Computed values

| Formula | Space group | Functional | Number of 4s electrons per arsenic atom in filled states | Occupied As 4s band center relative to the Fermi level [eV] | Number of 4p electrons per arsenic atom in filled states | Occupied As 4p band center relative to the Fermi level [eV] |
|---|---|---|---|---|---|---|
| HfZr2Ni4As4 | Pm | r²SCAN | 1.5 | -12.26 | 3.8 | -4.46 |